crystal  system  functional  largest ∠Cl–Ta–S [°]
gaseous TaCl4(StBu)⁺  doublet, cation of: (tert-butanethiolato)tetrachlorotantalum  ωB97X-D3(BJ)  137